Relaxed structures from a DFT study of an O vacancy near the interface of SiO2 on GaN(1-100)

They can include metastable forms and reference structures, such as a clean host or a free molecule. Learned potentials proposed many of the starting structures, and made any amorphous part.

A periodic cell (Ga80H4N80O69Si35, charge +2), relaxed in r2SCAN:
268
Lattice="12.7344 0 0 0 10.3688 0 -0.7418 0.9081 25.2844" pbc="T T T"
N 10.882 4.735 0.411
Ga 10.886 2.753 0.611
N 4.555 4.806 0.611
Ga 1.368 8.029 0.624
N 10.838 9.909 0.643
N 1.447 10.016 0.587
Ga 1.39 2.78 0.679
N 7.699 4.603 0.685
N 1.376 4.735 0.669
Ga 7.716 8.005 0.701
Ga 10.906 7.956 0.686
Ga 4.577 2.853 0.808
Ga 4.53 8.024 0.78
N 4.608 9.986 0.82
N 7.686 9.974 0.904
Ga 7.714 2.688 0.954
Ga 12.508 0.24 1.504
Ga 12.472 5.422 1.489
N 12.495 2.19 1.571
Ga 9.316 5.366 1.56
Ga 2.953 5.458 1.594
N 9.318 7.313 1.638
N 12.525 7.375 1.597
Ga 9.328 0.214 1.737
Ga 2.974 0.261 1.695
N 2.961 2.212 1.682
N 9.389 2.16 1.734
Ga 6.147 5.407 1.651
N 6.134 7.349 1.679
N 2.904 7.402 1.664
Ga 6.13 0.245 1.842
N 6.095 2.186 1.838
Ga 12.496 2.816 3.424
N 2.954 4.794 3.434
N 9.329 4.768 3.425
N 12.487 4.778 3.358
Ga 12.514 8.001 3.439
N 12.511 9.966 3.376
Ga 2.948 2.838 3.506
Ga 9.353 2.816 3.536
N 6.133 4.786 3.492
Ga 2.926 8.008 3.501
Ga 6.135 7.982 3.524
Ga 9.327 7.965 3.481
N 9.334 9.923 3.533
N 2.948 9.965 3.499
Ga 6.128 2.836 3.615
N 6.13 9.932 3.614
Ga 1.338 5.417 4.348
Ga 1.337 0.238 4.377
Ga 10.947 0.217 4.388
N 1.34 2.194 4.388
N 10.946 2.173 4.42
Ga 4.528 5.426 4.407
Ga 7.745 5.41 4.398
Ga 10.928 5.412 4.357
N 1.34 7.368 4.418
N 4.519 7.371 4.429
N 7.739 7.354 4.427
N 10.938 7.361 4.397
Ga 4.521 0.232 4.463
Ga 7.748 0.216 4.462
N 4.516 2.187 4.467
N 7.755 2.176 4.459
Ga 1.347 2.825 6.229
Ga 10.925 2.82 6.248
N 1.349 4.78 6.205
N 7.739 4.774 6.244
N 10.92 4.776 6.212
Ga 10.937 7.999 6.241
N 1.351 9.962 6.22
N 10.933 9.953 6.232
Ga 4.53 2.829 6.284
Ga 7.744 2.82 6.283
N 4.538 4.782 6.25
Ga 1.355 8.006 6.255
Ga 4.525 8.004 6.271
Ga 7.735 7.998 6.264
N 7.737 9.95 6.287
N 4.524 9.954 6.282
N 2.93 2.185 7.172
N 6.138 2.184 7.183
N 9.339 2.182 7.195
N 12.505 2.182 7.174
Ga 2.934 5.42 7.155
Ga 6.141 5.415 7.162
Ga 9.336 5.41 7.158
Ga 12.504 5.416 7.156
N 2.933 7.372 7.216
N 6.126 7.365 7.178
N 9.345 7.362 7.163
N 12.518 7.368 7.212
Ga 2.929 10.598 7.171
Ga 6.128 10.595 7.17
Ga 9.344 10.595 7.161
Ga 12.511 10.595 7.162
Ga -0.236 2.828 8.995
Ga 2.939 2.828 8.991
Ga 6.137 2.83 9.007
Ga 9.324 2.825 9.028
N -0.232 4.784 9.011
N 2.937 4.784 9.002
N 6.144 4.782 9.014
N 9.333 4.775 9.011
Ga 6.12 8.005 9.009
Ga 9.348 8.008 8.986
N -0.222 9.956 9.001
N 2.936 9.96 9.007
N 6.12 9.956 9
N 9.333 9.963 9
Ga -0.197 8.007 9.057
Ga 2.938 8.013 9.064
N 1.35 2.173 9.906
N 4.541 2.179 9.91
Ga 1.354 5.442 9.935
Ga 4.539 5.426 9.908
Ga 7.745 5.399 9.938
Ga 10.914 5.405 9.949
N 7.744 7.349 9.87
Ga 1.359 10.575 9.942
Ga 4.527 10.586 9.921
Ga 7.716 10.614 9.875
Ga 10.927 10.602 9.907
N 7.718 2.201 9.964
N 10.919 2.193 9.959
N 4.531 7.377 9.998
N 10.933 7.358 9.955
N 1.381 7.387 10.095
Ga 7.747 8.027 11.644
Ga 4.523 2.836 11.707
Ga 1.362 2.862 11.681
N 4.544 4.794 11.735
N 7.7 9.971 11.684
N 10.928 9.953 11.733
Ga 7.69 2.83 11.808
Ga 10.924 2.845 11.781
N 1.347 4.827 11.767
N 7.765 4.772 11.817
N 10.892 4.793 11.818
Ga 4.561 8.016 11.844
Ga 10.936 8.007 11.76
N 1.364 9.93 11.774
N 4.506 9.954 11.754
Ga 1.392 8.009 12.003
N 9.315 2.144 12.644
N 2.924 2.221 12.604
N 6.235 7.327 12.638
Ga 9.302 10.577 12.585
N -0.19 2.14 12.677
Ga 2.966 5.405 12.71
Ga 6.135 5.363 12.695
N 9.302 7.435 12.66
Ga -0.223 10.535 12.693
Ga 6.115 10.535 12.667
Ga 2.933 10.601 12.739
N 6.078 2.128 12.765
Ga -0.238 5.367 12.769
Ga 9.325 5.458 12.782
N -0.267 7.325 12.912
N 3.089 7.386 13.119
H 9.319 2.44 13.618
Si 2.882 2.854 14.243
O 2.88 4.443 14.23
O 6.099 9.551 14.215
O 9.163 9.799 14.215
H 2.809 10.285 14.219
Si -0.009 2.771 14.289
O -0.256 4.344 14.301
O 6.048 4.38 14.252
Si 6.365 7.975 14.269
Si 9.202 8.196 14.259
O -0.269 9.63 14.295
Si 5.779 2.81 14.367
Si 12.122 8.08 14.496
O 9.461 5.075 14.59
O 1.454 2.34 14.902
O 4.292 2.359 14.904
Si 3.624 7.553 14.863
O 7.822 7.613 14.917
O 5.191 7.111 14.982
O 10.582 7.761 14.962
O 11.536 1.937 15.103
O 6.782 2.112 15.459
O 0.139 7.366 15.737
O 3.701 8.989 15.692
O 2.795 6.55 15.818
Si 9.418 4.89 16.166
Si 10.712 2.257 16.406
O 10.604 3.818 16.643
O 8.012 4.171 16.577
Si 7.54 2.672 16.735
O 9.019 1.754 16.771
O 9.569 6.05 17.257
Si 0.095 7.611 17.334
Si 3.924 9.227 17.285
Si 2.764 6.507 17.434
O 0.434 9.195 17.502
O 11.127 1.278 17.647
O 2.816 10.354 17.721
O 1.229 6.617 17.933
O 3.612 7.779 17.965
O 5.294 9.693 18.039
O 3.421 5.177 18.061
O 6.916 2.384 18.169
O 11.495 7.394 18.193
Si 9.609 1.17 18.291
Si 1.468 9.912 18.476
Si 10.13 6.669 18.637
O 8.919 10.198 18.689
O 1.883 3.267 18.88
O 4.524 3.006 18.962
O 0.757 0.877 19.123
O 8.987 7.679 19.14
Si 3.32 4.034 19.17
Si 0.662 2.41 19.283
O 9.517 2.375 19.348
Si 5.962 2.488 19.492
O 1.789 8.934 19.676
Si 5.566 9.83 19.663
O 12.098 3.09 19.81
Si 8.544 9.049 19.819
O 10.445 5.7 19.917
O 6.948 9.057 20.047
O 5.828 1.004 20.058
Si 10.676 2.524 20.491
O 4.276 9.374 20.533
O 6.56 3.426 20.656
O 3.22 4.487 20.707
O 3.198 7.044 20.811
Si 2.867 8.611 20.831
O 11.04 1.024 20.905
O 8.19 5.41 21.129
O 9.438 9.345 21.132
O 5.466 5.751 21.163
Si 9.789 5.218 21.337
O 10.184 3.634 21.506
Si 6.739 4.797 21.517
Si 3.868 5.763 21.49
O 12.041 9.018 21.751
Si 10.767 10.024 21.788
O 2.035 9.005 22.139
O 10.378 5.894 22.696
Si 0.572 9.251 22.8
O 6.739 4.649 23.124
O 3.464 5.718 23.059
O 0.36 10.857 23.065
O 10.555 10.565 23.267
O 2.633 0.861 23.827
O 8.207 11.042 23.824
O 8.255 6.588 23.914
O 5.425 11.062 23.879
Si 9.858 6.524 24.125
O 5.601 6.75 24.063
Si 6.893 5.823 24.24
O 0.493 8.412 24.162
Si 9.722 1.078 24.306
Si 1.1 1.265 24.261
O 0.777 2.829 24.349
Si 4.014 6.564 24.34
O 10.046 2.647 24.363
O 10.368 8.008 24.363
Si 4.027 1.282 24.503
O 4.055 2.88 24.538
O 3.454 8.047 24.49
H 7.004 8.692 24.478
Si 6.85 1.163 24.552
O 6.934 2.739 24.667
H 0.662 5.991 24.991

A periodic cell (Ga80H4N80O69Si35), relaxed in r2SCAN:
268
Lattice="12.7344 0 0 0 10.3688 0 -0.7418 0.9081 25.2844" pbc="T T T"
N 10.877 4.701 0.404
Ga 10.9 2.731 0.6
N 4.552 4.831 0.611
Ga 1.387 8.042 0.603
N 1.462 10.032 0.601
Ga 1.401 2.791 0.693
N 7.689 4.604 0.681
N 1.385 4.744 0.671
Ga 10.923 7.933 0.65
Ga 7.731 8.012 0.692
N 10.848 9.889 0.667
Ga 4.587 2.877 0.808
Ga 4.543 8.049 0.795
N 4.623 10.006 0.829
N 7.699 9.983 0.906
Ga 7.727 2.696 0.952
Ga 12.52 0.237 1.504
Ga 9.32 5.358 1.534
Ga 12.469 5.421 1.466
N 12.508 2.187 1.582
Ga 6.152 5.421 1.639
Ga 2.959 5.476 1.594
N 9.332 7.308 1.627
N 12.541 7.374 1.585
Ga 9.344 0.21 1.735
Ga 2.986 0.276 1.696
N 2.979 2.227 1.692
N 9.401 2.156 1.734
N 2.913 7.418 1.675
N 6.15 7.364 1.683
Ga 6.147 0.259 1.842
N 6.108 2.199 1.84
N 12.504 4.785 3.35
Ga 12.513 2.823 3.422
N 2.971 4.808 3.437
N 9.346 4.773 3.414
Ga 12.531 8.004 3.424
N 12.532 9.969 3.382
Ga 9.374 2.821 3.529
Ga 2.968 2.851 3.511
N 6.151 4.799 3.489
Ga 2.941 8.022 3.504
Ga 6.157 7.994 3.524
Ga 9.35 7.967 3.467
N 9.353 9.926 3.536
N 2.969 9.979 3.506
Ga 6.151 2.849 3.614
N 6.152 9.944 3.617
Ga 1.352 5.427 4.344
Ga 10.945 5.418 4.347
Ga 1.356 0.248 4.38
Ga 10.967 0.221 4.388
N 1.358 2.205 4.391
N 10.965 2.179 4.422
Ga 4.548 5.44 4.404
Ga 7.768 5.419 4.389
N 1.355 7.379 4.418
N 4.54 7.385 4.43
N 7.762 7.364 4.425
N 10.957 7.368 4.392
Ga 4.543 0.245 4.465
Ga 7.773 0.225 4.463
N 4.539 2.2 4.469
N 7.778 2.186 4.457
Ga 1.37 2.836 6.231
Ga 10.952 2.829 6.248
N 1.371 4.792 6.2
N 4.568 4.795 6.245
N 7.773 4.785 6.235
N 10.947 4.786 6.204
Ga 10.963 8.008 6.238
N 1.375 9.974 6.223
N 10.961 9.962 6.232
Ga 4.559 2.841 6.285
Ga 7.778 2.83 6.281
Ga 1.376 8.018 6.256
Ga 4.552 8.017 6.272
Ga 7.766 8.008 6.263
N 4.553 9.968 6.284
N 7.769 9.96 6.287
Ga 2.961 5.433 7.146
N -0.205 2.193 7.177
N 2.956 2.197 7.164
N 6.172 2.195 7.174
N 9.37 2.193 7.199
Ga -0.209 5.427 7.157
Ga 6.177 5.427 7.156
Ga 9.368 5.42 7.161
N -0.193 7.379 7.213
N 2.958 7.385 7.209
N 6.156 7.378 7.174
N 9.374 7.372 7.164
Ga -0.198 10.606 7.17
Ga 2.955 10.61 7.174
Ga 6.159 10.607 7.172
Ga 9.374 10.605 7.168
Ga -0.207 2.839 9.005
Ga 2.972 2.839 8.988
Ga 6.185 2.84 9.002
Ga 9.368 2.834 9.04
N -0.205 4.796 9.005
N 2.974 4.797 8.983
N 6.193 4.793 8.998
N 9.375 4.784 9.007
Ga 6.157 8.016 9.012
Ga 9.385 8.017 8.996
N -0.192 9.968 9.005
N 2.966 9.973 9.005
N 6.158 9.966 8.996
N 9.372 9.973 9.003
Ga -0.17 8.018 9.067
Ga 2.967 8.027 9.065
N 1.383 2.183 9.897
N 4.583 2.187 9.877
Ga 4.584 5.442 9.883
Ga 7.791 5.407 9.947
Ga 1.389 5.458 9.918
N 7.779 7.359 9.868
Ga 4.563 10.596 9.919
Ga 7.754 10.622 9.885
Ga 10.962 10.613 9.931
N 7.762 2.21 9.961
N 10.957 2.205 9.981
Ga 10.946 5.413 9.972
N 4.563 7.392 9.985
N 10.965 7.369 9.966
Ga 1.39 10.586 9.954
N 1.412 7.404 10.09
Ga 4.586 2.848 11.675
Ga 1.401 2.872 11.68
N 1.391 4.837 11.73
N 4.602 4.805 11.688
Ga 7.79 8.027 11.657
N 4.545 9.964 11.741
N 7.742 9.974 11.684
N 10.968 9.963 11.749
Ga 7.749 2.836 11.818
Ga 10.977 2.852 11.828
N 7.822 4.777 11.808
N 10.936 4.799 11.832
Ga 4.591 8.028 11.847
Ga 10.968 8.012 11.787
N 1.397 9.95 11.781
Ga 1.425 8.028 12.022
N 2.989 2.243 12.552
Ga 3.016 5.426 12.645
N 6.263 7.33 12.617
Ga 9.339 10.583 12.613
N 6.13 2.137 12.722
N 9.363 2.148 12.672
N -0.132 2.162 12.71
Ga 6.182 5.372 12.674
N 9.334 7.415 12.669
Ga 6.155 10.542 12.675
Ga -0.185 10.561 12.732
Ga 2.979 10.628 12.739
Ga -0.181 5.393 12.757
Ga 9.369 5.431 12.851
N -0.23 7.343 12.917
N 3.108 7.38 13.095
H 9.358 2.426 13.657
Si 2.995 2.9 14.19
O 6.123 4.393 14.215
O 3.03 4.486 14.164
O 6.098 9.531 14.198
O 9.163 9.772 14.208
H 2.875 10.31 14.216
Si 0.134 2.823 14.326
Si 5.853 2.822 14.339
O -0.082 4.404 14.274
Si 6.373 7.958 14.266
Si 9.218 8.177 14.274
O -0.238 9.629 14.303
Si 12.149 8.082 14.527
O 9.483 4.981 14.628
O 4.365 2.364 14.844
O 1.618 2.387 14.862
O 5.202 7.063 14.944
Si 3.626 7.484 14.873
O 7.829 7.59 14.902
O 10.606 7.745 14.957
O 11.867 2.037 15.296
O 6.78 2.087 15.408
O 3.691 8.927 15.648
O 2.804 6.483 15.831
O 0.161 7.379 15.763
Si 9.515 4.691 16.216
O 8.313 3.709 16.621
O 10.869 3.933 16.709
Si 11.54 2.468 16.83
Si 7.282 2.53 16.875
O 10.565 1.248 17.272
O 9.387 5.925 17.259
Si 3.857 9.194 17.253
O 7.935 1.177 17.436
Si 0.039 7.571 17.382
Si 2.74 6.456 17.463
O 0.314 9.151 17.604
O 2.726 10.309 17.581
O 6.204 3.033 17.965
O 1.204 6.599 17.951
O 3.575 7.754 17.951
O 5.245 9.659 17.963
O 3.393 5.145 18.127
O 11.404 7.222 18.138
Si 9.304 1.053 18.245
Si 1.383 10.014 18.442
Si 10.023 6.528 18.619
Si 0.251 2.523 18.654
O 1.519 3.502 18.779
O 9.323 9.97 18.885
O 0.741 1.011 18.954
Si 2.957 4.038 19.236
O 8.893 7.511 19.212
O 4.035 2.846 19.302
O 9.372 2.234 19.357
Si 5.629 2.622 19.425
Si 5.61 9.895 19.553
O 1.813 9.095 19.673
O 5.924 1.087 19.774
O 11.929 2.954 19.808
O 10.356 5.561 19.902
Si 8.599 8.935 19.88
O 6.984 9.126 19.983
Si 10.558 2.406 20.458
O 4.327 9.515 20.496
O 6.304 3.454 20.649
O 2.935 4.665 20.732
O 3.204 7.211 20.838
Si 2.898 8.779 20.804
O 10.86 0.933 21.017
O 8.081 5.342 21.143
O 5.346 5.786 21.184
Si 9.685 5.082 21.309
O 9.397 9.098 21.3
O 10.016 3.505 21.504
Si 6.597 4.793 21.5
Si 3.741 5.853 21.467
O 12.058 8.997 21.774
Si 10.707 9.915 21.832
O 2.072 9.143 22.139
O 10.299 5.784 22.674
Si 0.59 9.294 22.783
O 6.621 4.66 23.126
O 3.396 5.799 23.067
O 0.331 10.884 23.104
O 10.56 10.409 23.361
O 2.638 0.892 23.849
O 8.225 11.041 23.831
O 8.23 6.572 23.926
O 5.439 11.08 23.891
Si 9.84 6.462 24.084
O 5.587 6.795 24.095
O 0.541 8.435 24.149
Si 6.855 5.824 24.224
Si 9.756 1.033 24.306
Si 1.101 1.291 24.261
Si 3.994 6.608 24.331
O 10.104 2.597 24.375
O 0.796 2.856 24.372
O 10.396 7.923 24.364
Si 6.873 1.176 24.548
Si 4.038 1.303 24.506
O 4.086 2.899 24.55
O 3.452 8.095 24.511
H 7.023 8.709 24.47
O 6.977 2.75 24.665
H 0.678 5.986 24.987

A periodic cell (Ga80H4N80O69Si35, charge +1, net moment 1 μB), relaxed in r2SCAN:
268
Lattice="12.7344 0 0 0 10.3688 0 -0.7418 0.9081 25.2844" pbc="T T T"
N 10.881 4.726 0.406
Ga 10.9 2.751 0.602
N 4.557 4.838 0.607
Ga 1.386 8.049 0.617
N 1.463 10.037 0.597
Ga 1.402 2.799 0.685
N 7.695 4.618 0.68
N 1.386 4.753 0.668
Ga 7.73 8.023 0.695
Ga 10.922 7.951 0.661
N 10.85 9.907 0.651
Ga 4.588 2.883 0.804
Ga 4.543 8.057 0.795
N 4.623 10.015 0.825
Ga 7.728 2.707 0.949
N 7.699 9.993 0.902
Ga 12.521 0.249 1.502
Ga 9.322 5.374 1.543
Ga 12.475 5.433 1.473
N 12.508 2.199 1.575
Ga 6.154 5.429 1.643
Ga 2.961 5.482 1.593
N 9.332 7.322 1.629
N 12.539 7.385 1.589
Ga 9.344 0.223 1.732
Ga 2.987 0.284 1.696
N 2.978 2.235 1.685
N 9.402 2.169 1.731
N 2.916 7.424 1.673
N 6.15 7.372 1.682
Ga 6.147 0.268 1.841
N 6.109 2.209 1.835
Ga 12.513 2.83 3.419
N 2.972 4.814 3.435
N 9.347 4.782 3.416
N 12.504 4.793 3.35
Ga 12.531 8.014 3.429
N 12.531 9.978 3.377
Ga 9.373 2.83 3.528
Ga 2.967 2.858 3.507
N 6.151 4.806 3.488
Ga 2.942 8.028 3.505
Ga 6.157 8.002 3.523
Ga 9.349 7.978 3.47
N 9.354 9.936 3.531
N 2.968 9.986 3.503
Ga 6.149 2.856 3.611
N 6.151 9.952 3.614
Ga 1.353 5.434 4.343
Ga 10.946 5.426 4.348
Ga 10.967 0.23 4.386
Ga 1.356 0.255 4.376
N 1.358 2.211 4.387
N 10.965 2.187 4.418
Ga 4.548 5.446 4.403
Ga 7.768 5.427 4.39
N 1.355 7.385 4.417
N 4.54 7.391 4.429
N 7.762 7.371 4.424
N 10.957 7.375 4.393
Ga 7.772 0.233 4.46
Ga 4.542 0.252 4.463
N 4.537 2.207 4.465
N 7.777 2.193 4.454
Ga 1.368 2.841 6.226
Ga 10.951 2.835 6.244
N 1.37 4.797 6.199
N 4.565 4.801 6.245
N 7.771 4.79 6.236
N 10.947 4.791 6.204
Ga 10.963 8.014 6.237
N 1.375 9.979 6.22
N 10.96 9.968 6.23
Ga 4.557 2.847 6.28
Ga 7.776 2.836 6.278
Ga 1.376 8.023 6.254
Ga 4.551 8.022 6.27
Ga 7.765 8.015 6.261
N 4.551 9.973 6.282
N 7.768 9.967 6.285
Ga 2.957 5.438 7.144
N -0.206 2.197 7.175
N 2.954 2.201 7.162
N 6.17 2.201 7.171
N 9.369 2.198 7.195
Ga -0.208 5.431 7.154
Ga 6.174 5.433 7.152
Ga 9.367 5.426 7.157
N -0.193 7.383 7.213
N 2.957 7.39 7.209
N 6.155 7.383 7.172
N 9.373 7.378 7.162
Ga -0.198 10.61 7.165
Ga 2.954 10.615 7.169
Ga 6.158 10.613 7.166
Ga 9.374 10.61 7.163
Ga -0.209 2.842 8.999
Ga 2.968 2.844 8.981
Ga 6.18 2.847 8.995
Ga 9.366 2.839 9.032
N -0.205 4.798 9.006
N 2.966 4.801 8.985
N 6.188 4.799 8.998
N 9.375 4.788 9.007
Ga 6.156 8.023 9.006
Ga 9.385 8.022 8.989
N -0.192 9.97 9.004
N 2.964 9.977 9.004
N 6.157 9.972 8.993
N 9.371 9.978 9.001
Ga -0.169 8.021 9.062
Ga 2.965 8.031 9.061
N 1.379 2.185 9.899
N 4.577 2.192 9.874
Ga 4.576 5.448 9.876
Ga 7.789 5.414 9.935
Ga 1.383 5.458 9.924
N 7.779 7.365 9.864
Ga 1.389 10.587 9.949
Ga 4.562 10.602 9.912
Ga 7.753 10.629 9.876
Ga 10.962 10.615 9.923
N 7.759 2.216 9.954
N 10.955 2.207 9.979
Ga 10.947 5.416 9.964
N 4.562 7.398 9.984
N 10.965 7.371 9.964
N 1.412 7.404 10.094
Ga 7.79 8.038 11.645
Ga 1.399 2.874 11.674
Ga 4.575 2.856 11.665
N 1.38 4.837 11.747
N 4.589 4.813 11.685
N 4.545 9.973 11.741
N 7.74 9.983 11.68
N 10.968 9.963 11.746
Ga 7.742 2.843 11.803
Ga 10.969 2.854 11.816
N 7.819 4.786 11.805
N 10.937 4.8 11.832
Ga 4.594 8.038 11.838
Ga 10.97 8.012 11.778
N 1.4 9.947 11.78
Ga 1.426 8.024 12.015
N 2.981 2.246 12.558
Ga 6.175 5.39 12.65
N 6.266 7.345 12.614
Ga 9.336 10.588 12.598
N -0.14 2.15 12.716
N 6.121 2.151 12.713
N 9.356 2.154 12.664
Ga 3.014 5.431 12.653
N 9.336 7.426 12.665
Ga -0.184 10.542 12.722
Ga 2.98 10.627 12.736
Ga 6.154 10.553 12.668
Ga -0.191 5.382 12.774
Ga 9.368 5.445 12.825
N -0.229 7.334 12.923
N 3.117 7.39 13.103
H 9.339 2.434 13.646
Si 2.986 2.902 14.19
O 6.08 4.425 14.195
O 2.984 4.489 14.174
O 6.117 9.548 14.199
O 9.179 9.79 14.207
H 2.875 10.314 14.216
Si 0.139 2.803 14.313
Si 5.834 2.853 14.314
O -0.147 4.37 14.309
Si 6.387 7.973 14.259
Si 9.225 8.193 14.265
O -0.226 9.621 14.311
Si 12.151 8.074 14.524
O 9.546 5 14.615
O 4.36 2.379 14.848
O 1.61 2.383 14.88
Si 3.647 7.51 14.865
O 7.842 7.601 14.902
O 5.219 7.086 14.952
O 10.606 7.759 14.961
O 11.899 1.954 15.311
O 6.791 2.159 15.387
O 3.719 8.948 15.667
O 2.83 6.507 15.831
O 0.146 7.341 15.764
Si 9.437 4.773 16.196
O 8.036 4.097 16.583
O 10.588 3.701 16.744
Si 11.4 2.356 16.756
Si 7.339 2.678 16.803
O 8.368 1.485 17.106
O 9.613 5.977 17.246
Si 3.925 9.201 17.264
Si 0.096 7.58 17.373
Si 2.784 6.468 17.456
O 0.436 9.161 17.515
O 10.859 1.095 17.572
O 2.826 10.346 17.631
O 1.244 6.586 17.947
O 6.314 2.876 18.016
O 3.595 7.771 17.967
O 5.309 9.639 18.002
O 3.454 5.15 18.108
O 11.497 7.332 18.233
Si 9.367 1.1 18.269
Si 1.46 9.998 18.412
Si 10.12 6.59 18.651
Si 0.375 2.537 18.814
O 1.601 3.517 18.797
O 9.03 10.047 18.84
O 0.751 1.01 18.875
Si 3.075 4.054 19.234
O 8.944 7.548 19.189
O 4.112 2.831 19.285
O 9.379 2.283 19.371
Si 5.701 2.56 19.472
Si 5.611 9.846 19.613
O 11.921 3.013 19.745
O 1.795 9.121 19.69
O 5.976 1.029 19.855
O 10.412 5.603 19.926
Si 8.545 8.93 19.893
O 6.933 9.009 20.077
Si 10.564 2.429 20.47
O 4.295 9.515 20.514
O 6.349 3.438 20.671
O 3.003 4.651 20.728
O 3.21 7.193 20.805
Si 2.882 8.758 20.819
O 10.93 0.944 20.938
O 8.12 5.336 21.129
O 5.383 5.786 21.168
Si 9.724 5.121 21.329
O 9.416 9.157 21.25
O 10.089 3.539 21.515
Si 6.633 4.795 21.507
Si 3.781 5.861 21.471
O 12.056 9.002 21.773
Si 10.729 9.945 21.812
O 2.058 9.096 22.152
O 10.325 5.819 22.687
Si 0.582 9.283 22.802
O 6.652 4.673 23.125
O 3.415 5.813 23.057
O 0.342 10.879 23.096
O 10.557 10.49 23.308
O 2.639 0.893 23.838
O 8.22 11.053 23.825
O 8.24 6.586 23.913
O 5.436 11.088 23.884
Si 9.846 6.493 24.1
O 5.594 6.8 24.082
Si 6.867 5.84 24.229
O 0.522 8.429 24.164
Si 9.745 1.063 24.302
Si 1.105 1.291 24.262
Si 4.004 6.618 24.335
O 10.084 2.629 24.367
O 0.791 2.855 24.361
O 10.384 7.966 24.356
Si 6.867 1.185 24.547
Si 4.037 1.309 24.503
O 4.077 2.906 24.541
O 3.457 8.103 24.507
H 7.024 8.715 24.472
O 6.968 2.759 24.661
H 0.677 6.002 24.988
